| Compound | Symmetry | Functional | DOS at the Fermi level [per eV per atom] |
|---|---|---|---|
| Ta4AmO11 | #182 | r2SCAN | 0.36 |